β-Si3N4 in No. 176, point defect Si_N, N sublattice position coordinated by 3 Si atoms, mean separation 1.73 Å, total spin magnetization 1 μB (charge state 0), 0 μB (charge state -1), metastable state of the -1 defect by HISS (remark: one charge is never the lowest (negative U); such values missed their lab check) → structural relaxation energy of the q = 0 state from the atomic positions of the q = -1 state 0.74 eV, S (q = 0, from the q = -1 geometry) 8.9, ħΩ (charge 0, 0/-1 configuration coordinate) 73 meV, structural relaxation energy of the q = -1 state from the atomic positions of the q = 0 state 0.75 eV, S (q = -1, from the q = 0 geometry) 9.0, ħΩ (charge -1, 0/-1 configuration coordinate) 74 meV
monoclinic HfO2 in P21/c, Sn on Hf's site next to a vacancy of O, on the O site with 3 Hf neighbours at a mean 2.08 Å, net spin 1 μB at charge +1 and 0 μB at charge 0 by DD-r²SCAN (remark: one charge is never the lowest (negative U); such values missed their lab check) → structural relaxation energy of the q = +1 state from the atomic positions of the q = 0 state 1.42 eV, S (q = +1, from the q = 0 geometry) 54, ħΩ (charge +1, +1/0 configuration coordinate) 22 meV, structural relaxation energy of the q = 0 state from the atomic positions of the q = +1 state 1.40 eV, S (q = 0, from the q = +1 geometry) 55, ħΩ (charge 0, +1/0 configuration coordinate) 22 meV
α-quartz SiO2, point defect As_O, spin magnetic moments of 1 and 0 μB in charge states 0 and -1, respectively by DFT (r2SCAN) (remark: a lower state was found; such values missed their lab check) → structural relaxation energy of the q = 0 state from the atomic positions of the q = -1 state 0.95 eV, S (q = 0, from the q = -1 geometry) 18, ħΩ (charge 0, 0/-1 configuration coordinate) 39 meV, structural relaxation energy of the q = -1 state from the atomic positions of the q = 0 state 0.95 eV, S (q = -1, from the q = 0 geometry) 18, ħΩ (charge -1, 0/-1 configuration coordinate) 40 meV